First-principles data

Within r²SCAN, HoCoSi (space group Pnma) is found to have a Fermi velocity of 2.12 10⁵ m/s. Ti6Ni16Ge7 (space group #225) was studied in r²SCAN, where its Fermi velocity equals 1.78 10⁵ m/s.